Calculated properties

## Ba$_5$InSi$_2$ [Fmmm, No. 69], Cd$_{\mathrm{In}}$, sublattice concentration 1/4
PET-MAD-S 1.6 (machine-learned potential) results
substitutional energy: 0.6 eV

## orthorhombic copper(II) selenide, P$_{\mathrm{Se}}$ (4-fold site), sublattice concentration 1/18
DFT-PBEsol results
substitutional energy: 0.5 eV